HISS run on Si, Bi–vacancy pair (E center), spin state with total moment 2 μB for defect charge +1 and 1 μB for defect charge 0 (remark: the spin is unsure; may be a broken-symmetry spin state; other motions may carry the capture; such barriers missed their lab check, and real ones can be far lower) finished: Marcus electron-capture barrier, q = +1 = 2.08 eV
DD-r2SCAN run on β-Si3N4, Sb atom occupying a N lattice site, 3-coordinate N site, mean N–Si bond length 1.74 Å, spin-only moments 0 μB (charge 0) and 1 μB (charge -1) (remark: it has rearranged away from the named sites; one charge is never the lowest (negative U); the carrier changes its orbital on the way; such barriers missed their lab check, and real ones can be far lower) finished: Marcus electron-capture barrier, q = 0 = 0.00 eV